| compound | space group | system | functional | specific surface energy [J m⁻²] |
|---|---|---|---|---|
| TiVFe2 | P4/mmm | (110) surface, 4.1 Å film | DFT (PBEsol) | 2.56 |
| hexagonal Ag$_{3}$Ge | P$\bar{6}$m2 | (11$\bar{2}$0) surface plane, 7.2 Å thick | DFT (LDA) | 1.11 |